amorphous InGaZnO4, O atom (bonded to 1 In and 2 Zn; 1.57 Å from the defect) at interstitial H (charge +1; as a hydroxyl; nearest metals Zn at 2.3 Å, Zn at 2.3 Å, Zn at 2.6 Å, Zn at 2.6 Å and In at 2.8 Å) by HSE06 on r2SCAN geometries (remark: such values missed their lab check; a learned potential made the glass) → C_Q(¹⁷O) 4.54 MHz